First-principles data

Compound & System & Functional & Remark & Result \\
\hline
bare NiAl(110) & surface Ni atom (bonded to 6 Al and 4 Ni, and to I of the adsorbate; 0.1 Å below the adsorbate-free surface's top heavy atom; one of 2 alike) beside reacted HI (split into I (on Al and Ni) and H (on Ni)), coverage 1.08 per nm² & PBEsol ΔSCF on r2SCAN+rVV10 geometries & its lab check passed, but had no case like this; other products may be lower & Ni 2p3/2 BE (vs. E$_{F}$, one-point calibration to experiment) 852.61 eV; Ni 2p3/2 chemical shift referenced to the substrate's own Ni 2p3/2 line -0.26 eV \\
pristine NiSi(010) in the Pnma setting with b as the smallest lattice parameter & surface Ni atom (bonded to H and 4 Si, and to B of the adsorbate; 0.2 Å above the adsorbate-free surface's top heavy atom) beside reacted B2H6 (split into B2H5 (on Ni and Si) and H (on Si)), surface concentration Γ = 0.89 nm⁻² & r2SCAN ΔSCF on r2SCAN+rVV10 geometries & its lab check passed, but had no case like this; the thin slab distorts; the surface is metastable, as it has a lower form; its calibration, in a metal, may not carry over; other products may be lower & Ni 2p3/2 BE (vs. E$_{F}$, one-point calibration to experiment) 853.08 eV \\